Mo1 S2 Se2 V1 (space group No. 187) by PBE+D3(BJ) => density 5.612 g/cm³, mean distance to the nearest neighbour 2.436 Å, lattice constant a 3.207 Å, lattice constant c 12.26 Å, mean distance from the V site to its 6 nearest neighbours 2.461 Å
Al1 N2 Y1 (space group No. 12) by DFT-PBEsol => density 4.343 g/cm³, mean distance to the nearest neighbour 1.948 Å, lattice constant a 11.48 Å, lattice constant b 3.453 Å, lattice constant c 6.459 Å, β of the conventional cell 120.8 °